Simulation summary

* non-crystalline Si$_3$N$_4$ with 4.3 surface NH$_2$ and 4.3 surface NH per square nanometer, reaction N-H* + Hf(NMe2)4 → N-Hf(NMe2)3* + HNMe2 (Hf(NMe2)4 = tetrakis(dimethylamido)hafnium) at a full inhibitor layer of butyltrihydroxysilane (bound by Si(nBu)(OH)3 + NH2* → SiC4H11O3* + NH3; 3.4 per nm²), less one molecule per cell,, 1.16 nm² surface unit cell: ωB97M-V//r2SCAN+rVV10 (remark: not checked against measurements; an unconfirmed saddle; its edge-sharing tetrahedra may be unusually reactive; one patch of a glass that a learned potential made; the reference layer relaxed to a lower form; the slab has a lower form) apparent activation energy relative to the separated reactants -0.13 eV, surface reaction barrier starting from the adsorbed state 1.23 eV, ΔE‡ shift of the TS level by the inhibitor (inhibited − uninhibited, best site on each) 0.86 eV
* bare molybdenum(110), reaction Mo(CO)6 → Mo(CO)6* (between the inhibitors) at a full inhibitor layer of (dimethylamino)trimethylsilane (bound by SiMe3(NMe2) → SiC5H14N* + ½ H2; 2.0 per nm²), 1.54 nm² surface unit cell: optB88-vdW//r2SCAN+rVV10 (remark: not checked against measurements; the inhibitors move aside, over an unknown barrier; the top may be a constrained point on the way into the layer) apparent activation energy relative to the separated reactants 0.40 eV
* a-Al$_2$O$_3$ with a surface OH coverage of 7.2 per nm², reaction O-H* + MoCl5 → O-MoCl4* + HCl at a full inhibitor layer of aniline (bound by aniline + OH* → C6H6N* + H2O; 4.5 per nm²), less one molecule per cell,, 1.11 nm² surface unit cell: r2SCAN+rVV10 (remark: not checked against measurements; a surface atom is drawn up, over an unknown barrier; an unconfirmed saddle; one patch of a glass that a learned potential made; the slab has a lower form) apparent activation energy relative to the separated reactants 1.17 eV, surface reaction barrier starting from the adsorbed state 1.92 eV, ΔE‡ shift of the TS level by the inhibitor (inhibited − uninhibited, best site on each) 2.48 eV
* bare ruthenium(0001), reaction Hf(NMe2)4 → C8H23HfN4* + H* (by C-H scission; Hf(NMe2)4 = tetrakis(dimethylamido)hafnium) at a full inhibitor layer of methanesulfonic acid (bound by MeSO3H → CH3SO3* + ½ H2; 5.7 per nm²), less one molecule per cell,, 1.57 nm² surface unit cell: optB88-vdW//r2SCAN+rVV10 (remark: not checked against measurements; the inhibitors move aside, over an unknown barrier) apparent activation energy relative to the separated reactants -0.75 eV, surface reaction barrier starting from the adsorbed state 0.82 eV, ΔE‡ shift of the TS level by the inhibitor (inhibited − uninhibited, best site on each) 1.98 eV
* amorphous HfO2 with 6.7 OH per nm², reaction HfCl4 → HfCl3* + Cl* at a full inhibitor layer of butylphosphonic acid (bound by BuPO3H2 + OH* → PC4H10O3* + H2O; 3.3 per nm²), less one molecule per cell,, 1.19 nm² cell: ωB97M-V//r2SCAN+rVV10 (remark: not checked against measurements; an unconfirmed saddle; one patch of a glass that a learned potential made) apparent activation energy relative to the separated reactants -1.88 eV, surface reaction barrier starting from the adsorbed state 0.20 eV, ΔE‡ shift of the TS level by the inhibitor (inhibited − uninhibited, best site on each) 0.67 eV
* methyl-functionalized amorphous SiO$_2$ (model of SiOCH) with 2.8 Si-CH$_3$/nm² and 1.4 OH/nm², reaction O-H* + Ru(cymene)(chd) → O-Ru(chd)(cymene·H)* (Ru(cymene)(chd) = (1,3-cyclohexadiene)(p-cymene)ruthenium) at a full inhibitor layer of (dimethylamino)trimethylsilane (bound by SiMe3(NMe2) + H* → SiC3H9* + C2H7N; 0.7 per nm²), 1.45 nm² surface unit cell: rev-vdW-DF2//r2SCAN+rVV10 (remark: not checked against measurements; an unconfirmed saddle; one patch of a glass that a learned potential made; the slab may have a lower form) apparent activation energy relative to the separated reactants 1.44 eV, surface reaction barrier starting from the adsorbed state 2.17 eV, ΔE‡ shift of the TS level by the inhibitor (inhibited − uninhibited, best site on each) 0.67 eV
* bare tungsten(110), reaction Mo(PhEt)2 → C16H19Mo* + H* (by C-H scission; Mo(PhEt)2 = bis(ethylbenzene)molybdenum) at a full inhibitor layer of butanal (bound by butanal → C4H7O* + ½ H2; 4.0 per nm²), less one molecule per cell,, 1.48 nm² surface unit cell: optB88-vdW//r2SCAN+rVV10 (remark: not checked against measurements) apparent activation energy relative to the separated reactants -0.45 eV, surface reaction barrier starting from the adsorbed state 0.79 eV, ΔE‡ shift of the TS level by the inhibitor (inhibited − uninhibited, best site on each) 2.43 eV, reaction energy to the adsorbed products, relative to the separated reactants -1.35 eV
* bare TiN(100), reaction Mo(PhEt)2 → Mo(PhEt)* + PhEt* (Mo(PhEt)2 = bis(ethylbenzene)molybdenum), 1.16 nm² cell: r2SCAN+rVV10 (remark: this method missed its lab check on barriers; a structure isn't fully relaxed; from a constrained structure, not a true saddle) apparent activation energy relative to the separated reactants -0.02 eV